Calculated properties

| Compound | Space group | System | Theory | Remark | Result |
|---|---|---|---|---|---|
| iridium | Fm-3m | uniaxial tension along [100] superimposed on a constant hydrostatic pressure of 8 GPa, other stress components relaxed, stress and strain relative to the hydrostatic state | r2SCAN meta-GGA | - | tensile stress (true) at 1% extension 5.23 GPa; tensile stress (true) at 2.5% extension 12.9 GPa; tensile stress (true) at 5% extension 24.4 GPa; tensile stress (true) at 7.5% extension 34.3 GPa; tensile stress (true) at 10% extension 42.4 GPa |
| silicon | Fd-3m | ordered alloy with Ge substituting for 1 of 16 Si atoms, charge-neutral Si15Ge cell with F-43m symmetry, under [111] uniaxial tensile stress, remaining stresses zero | DFT (PBEsol) | - | tensile stress (true) at 15% extension 19.2 GPa; tensile stress (true) at 17.5% extension 19.8 GPa; tensile stress (true) at 20% extension 19.8 GPa; tensile stress (true) at 22.5% extension 19.3 GPa |
| aluminum nitride | P6_3mc | ordered alloy with Ga substituting for 1 of 8 Al atoms, wurtzite phase, neutral Al7GaN8 cell with P3m1 symmetry, under uniaxial tensile stress in the [0001] direction | r2SCAN meta-GGA | - | tensile stress (true) at 1% extension 3.60 GPa; tensile stress (true) at 2.5% extension 9.11 GPa; tensile stress (true) at 5% extension 18.2 GPa; tensile stress (true) at 7.5% extension 26.7 GPa; tensile stress (true) at 10% extension 34.0 GPa; tensile stress (true) at 12.5% extension 39.3 GPa |
| tantalum metal | Im-3m | one-dimensional strain normal to (100), laterally clamped | r2SCAN meta-GGA | - | tensile stress (true) at 1.2% extension 3.11 GPa; tensile stress (true) at 3% extension 7.47 GPa; tensile stress (true) at 6% extension 13.8 GPa; tensile stress (true) at 9% extension 18.6 GPa; tensile stress (true) at 12% extension 22.5 GPa; tensile stress (true) at 15% extension 25.7 GPa |
| silicon dioxide | P3_121 | α-quartz type, under purely uniaxial tensile stress along [10-11] | DFT (PBEsol) | the indices depend on the axes' setting, which may be turned 180° about c from the usual one | tensile stress (true) at 1% extension 0.63 GPa; tensile stress (true) at 2.5% extension 1.52 GPa; tensile stress (true) at 5% extension 3.14 GPa; tensile stress (true) at 7.5% extension 5.72 GPa; tensile stress (true) at 8.8% extension 7.82 GPa; tensile stress (true) at 10% extension 10.1 GPa |
| MoSi2 | I4/mmm | C11b structure, in uniaxial strain normal to (100), lateral lattice held | DFT (PBEsol) | past the first instability in r2SCAN | tensile stress (true) at 18% extension 42.7 GPa; tensile stress (true) at 21% extension 43.0 GPa; tensile stress (true) at 24% extension 42.4 GPa; tensile stress (true) at 27% extension 41.4 GPa |
| tantalum mononitride | Fm-3m | [111] tensile deformation with full transverse and shear relaxation | RPBE | in r2SCAN the structure is unstable, or nearly so, even before it's strained | tensile stress (true) at 15% extension 18.6 GPa; tensile stress (true) at 17.5% extension 24.7 GPa; tensile stress (true) at 20% extension 32.3 GPa; tensile stress (true) at 22.5% extension 40.4 GPa; tensile stress (true) at 25% extension 48.5 GPa; tensile stress (true) at 27.5% extension 56.2 GPa |
| rhodium metal | Fm-3m | [210] tensile deformation with full transverse and shear relaxation | RPBE | - | tensile stress (true) at 12.5% extension 18.8 GPa |